Formula; Symmetry; Method; Shear modulus [GPa]; Young's modulus [GPa]
ZnTi6N4; No. 63; r²SCAN; 128; 320
NbZn2Ga; No. 123; r²SCAN; 89; 221